DFT results

KYAg8 (C2/m) by PET-OMAD-S (machine-learned potential) → B0 58 GPa
trigonal MoSiC2 (P3m1, trigonal) by PET-OMat-S (machine-learned potential) → B0 209 GPa
BaPd2PSb (P4mm) by PET-MAD-S 1.6 (machine-learned potential) → B0 55 GPa
δ-titanium(III) nitride by RPBE → B0 262 GPa; vs lab value: bulk modulus 277 GPa
YZn2 (Fd-3m) by MACE-MPA-0 (machine-learned potential) → B0 64 GPa
monoclinic SrSnS2 (P2_1/c, monoclinic) by PET-OMat-S (machine-learned potential) → B0 32 GPa
rhombohedral Nb3Mn3Al2 (R3m, rhombohedral) by PET-OMat-S (machine-learned potential) → B0 133 GPa
trigonal HfZr3Mo2N6 (P-3m1, trigonal) by PET-MAD-S 1.6 (machine-learned potential) → B0 256 GPa
cubic TiMo (Pm-3m, cubic) by DFT-PBE → B0 172 GPa
diamond cubic Si (Fd-3m) by SevenNet-0 (machine-learned potential) → B0 98 GPa; vs lab value: bulk modulus 99.2 GPa
cubic potassium hexachlorohafnate(IV) by DFT-PBE → B0 12 GPa
cubic KTiHf2O6 (Fm-3m, cubic) by MACE-MPA-0 (machine-learned potential) → B0 160 GPa
orthorhombic CaZn3O4 (Amm2, orthorhombic) by SevenNet-l3i5 (machine-learned potential) → B0 99 GPa
monoclinic PbCdTe2 (C2/m, monoclinic) by MACE-MPA-0 (machine-learned potential) → B0 39 GPa
orthorhombic Al2B2N3Sb (Amm2, orthorhombic) by MACE-MPA-0 (machine-learned potential) (remark: doubtful: it relaxed to a cell whose proportions differ from the given one's by over 8%) → B0 77 GPa
cubic CdO (cadmium monoxide) (F-43m, cubic) by DFT-PBEsol → B0 105 GPa; vs lab value: CdO (Fm-3m): bulk modulus 140 GPa
cubic YAg3C (Pm-3m, cubic) by MACE-MPA-0 (machine-learned potential) → B0 76 GPa
Sr2RuTaO6 (P4/mmm) by MACE-MPA-0 (machine-learned potential) → B0 159 GPa
monoclinic In8P5Sb3 (Pm, monoclinic) by PET-MAD-S 1.6 (machine-learned potential) → B0 55 GPa
tetragonal GeCuPF (P4/mmm, tetragonal) by DFT-r2SCAN → B0 89 GPa
hexagonal SnGe (P6_3/mmc, hexagonal) by WC → B0 54 GPa
monoclinic Ta2NbPN2 (Pm, monoclinic) by MACE-MPA-0 (machine-learned potential) → B0 161 GPa
AsSb3STe5 (R3m) by MACE-MPA-0+D3(BJ) (machine-learned potential) → B0 41 GPa
L12 Pt3Ag (Pm-3m) by DFT-PBEsol → B0 242 GPa
trigonal InGa2PAs2 (P3m1, trigonal) by PET-OMat-S (machine-learned potential) → B0 57 GPa
trigonal Al2NP (P3m1, trigonal) by DFT (LDA) → B0 119 GPa
rock-salt indium(II) telluride by PET-MAD-S 1.6 (machine-learned potential) → B0 40 GPa; vs lab value: bulk modulus 69.7 GPa (6-coordinate)
trigonal TiMoN2 (P-3m1, trigonal) by DFT (LDA) → B0 359 GPa
orthorhombic HfZr2SiO8 (C222, orthorhombic) by MACE-MPA-0 (machine-learned potential) → B0 177 GPa
trigonal GaAl2SbAs2 (P3m1, trigonal) by PET-OMAD-S (machine-learned potential) → B0 59 GPa
Cd2SeTe (R3m) by DFT-PBE → B0 39 GPa
ZrTaCSi (R3m) by SevenNet-l3i5 (machine-learned potential) → B0 173 GPa